DFT results

Q: What does r2SCAN meta-GGA give for PdPt2Sn6 (space group P-3m1)?
A: The Pd 4d partial density of states at the Fermi level per eV per Pd atom is 0.18, the Pt 5d partial density of states at the Fermi level per eV per Pt atom is 0.17, the Sn 5s partial density of states at the Fermi level per eV per Sn atom is 0.085 and the Sn 5p partial density of states at the Fermi level per eV per Sn atom is 0.22.

Q: What does r2SCAN meta-GGA give for Ca3Ta3VN8 (space group R-3m)?
A: The ratio of absorption cross-section to particle volume for a small sphere suspended in water at wavelengths of 400 to 700 nm is 7.4 μm²/μm³ and the ratio of absorption cross-section to particle volume for a small sphere suspended in water at wavelengths of 700 to 1350 nm is 6.8 μm²/μm³.

Task: estimate the r2SCAN meta-GGA result for PdMn₃S₆ (space group R3̄, rhombohedral).
Answer: C15 3.4 GPa

Q: What does r²SCAN+U give for Cr3Sb(PO4)6 (space group P1)?
A: The density of states effective mass for electrons is 9.3 m_e, the effective density of states in the conduction band at 300 K is 7.1e+20 cm⁻³, the gap to the next-higher conduction band in the same spin channel is 0.00 eV, the energy of the opposite-spin conduction band minimum above the CBM is 2.06 eV, the hole eff. mass is 7.1 m_e and the density of states effective mass of holes is 6.6 m_e.

Q: What does r²SCAN+U give for HfCoSr₂O₆ (space group P4/mmm, tetragonal)?
A: The real permittivity ε′ at 633 nm is 5.2 and the dielectric loss factor ε″ at 633 nm wavelength is 5.1.

Q: What does r2SCAN meta-GGA give for NbK₂F₆ (space group P4₂/mnm, tetragonal)?
A: The site-projected magnetic moment of Nb is 0.47 μB.

Q: What does r2SCAN meta-GGA give for RuMoVNb (space group P4mm, tetragonal)?
A: The ruthenium 4d occupation number per atom is 7.3 and the DOS-weighted average of E − E_F over occupied Ru 4d states is -3.20 eV.

Q: What does r²SCAN+rVV10 give for RuAgTl₂Cl₆ (space group C2/m, monoclinic)?
A: The net magnetic moment μ is 0.00 μB per atom.

Task: estimate the r²SCAN+rVV10 result for K₃CsS₂ (space group P4̄m2, tetragonal).
Answer: energy above the hull (EAH) 49 meV/atom, cohesive energy E_c 2.85 eV/atom and density 2.41 g/cm³

Q: What does r2SCAN meta-GGA give for Cs₂BiC₂O₆ (space group C2/m, monoclinic)?
A: The density of states effective mass for electrons is 19 m_e, the effective density of states in the conduction band at 300 K is 2.1e+21 cm⁻³, the gap to the next-higher conduction band in the same spin channel is 1.12 eV, the hole eff. mass is 34 m_e, the density of states effective mass of holes is 16 m_e and the N_V (300 K) is 1.7e+21 cm⁻³.

Q: What does r2SCAN meta-GGA give for CaYAgSe3 (space group Cmcm)?
A: The ΔH_f is -1.67 eV/atom.

Q: What does r2SCAN meta-GGA give for Au₆Zr₂Sc (space group C2/m, monoclinic)?
A: The real permittivity ε′ at 633 nm is 5.9 and the dielectric loss factor ε″ at 633 nm wavelength is 21.

Q: What does r²SCAN+rVV10 give for BiRb₄H (space group Cmcm, orthorhombic)?
A: The ΔH_f is -0.40 eV/atom.

Q: What does r²SCAN+rVV10 give for ZrSc₂Rb₂Te₆ (space group C2/m, monoclinic)?
A: The calculated minimum direct band gap is 1.10 eV and the calculated band gap including spin-orbit coupling is 0.35 eV.

Task: estimate the r2SCAN meta-GGA result for Zn₃CuRh₂ (space group Cmmm, orthorhombic).
Answer: C44 108 GPa, C55 115 GPa and C66 48.1 GPa

Q: What does r2SCAN meta-GGA give for Ag₁₁La₃ (space group Immm, orthorhombic)?
A: The shear modulus G is 19.7 GPa, the Young's modulus (Y) is 54.5 GPa, the Poisson's coefficient ν is 0.38, the density is 8.59 g/cm³, the modulus of hydrostatic compression is 76.8 GPa and the A_U is 0.10.